compound & symmetry & case & functional & remark & result \\
\hline
cerium hexaboride & Pm$\bar{3}$m & - & DFT-r2SCAN & doubtful & mean density of states in a window of roughly ±0.2 eV centred on E$_F$ 0.733 states/eV per atom; spin polarization around the Fermi energy 76.89 % \\
Ga3 Ho1 Mn1 & P4/mmm & - & DFT-PBE & - & unit-cell parameter a 6.408 Å; c-axis length 6.483 Å \\
yttrium(III) iodide & - & 2D slab & PW91 & without LO-TO splitting & maximum zone-center phonon frequency (no LO-TO splitting) 207 1/cm \\
ordered Hg$_{0.2}$Zn$_{0.8}$S$_{0.8}$Se$_{0.2}$ & R3m & - & MACE-MPA-0 (machine-learned potential) & - & V/N 22.2 Å^3/atom \\
potassium fluorogermanate & P$\bar{3}$m1 & - & HSE06@PBE & - & calculated smallest direct gap 8.477 eV \\
Mn1 O8 Zn6 & Fm$\bar{3}$m & - & DFT-PBE & - & directional harmonic mean hole mass ⟨1/m$_h$*⟩⁻¹ 0.928 mₑ; largest single-site spin moment (m$_{max}$) 2.802 μB \\
Cd1 O2 Sn1 & P4mm & - & mBJ & - & directional harmonic mean hole mass ⟨1/m$_h$*⟩⁻¹ 0.848 mₑ \\
aluminium arsenate & P3$_1$21 & +1.6% uniaxial strain along [0001] & HSE06@PBE & - & calculated bandgap energy 5.67 eV \\
Mg3 N2 O8 & P2$_1$/c & +2% uniaxial strain along [001] & PBE0@PBE & - & calculated bandgap energy 7.86 eV \\
PdIn & Pm-3m & - & DFT-PBEsol & - & mean density of states in a window of roughly ±0.2 eV centred on E$_F$ 0.365 states/eV per atom; Fermi-surface average of v$_F$ 9.661 10⁵ m/s \\
Ag1 H2 Li1 & I4$_1$/amd & - & DFT (LDA) & - & heat of formation -0.19 eV atom⁻¹ \\
Ca1 Cd2 O4 Zn1 & Pm & - & HSE06@PBE & - & calculated smallest direct gap 2.006 eV \\